Simulation summary

| Compound | Space group | Functional | Volume per atom [Å3/atom] |
|---|---|---|---|
| Mn2AlBi intermetallic | Pmn21, #31 | PET-OMat-S (machine-learned potential) | 17.4 |
| Sr2HfZrO6 (strontium hafnium zirconium oxide) | Pmna, #53 | PBEsol | 13.6 |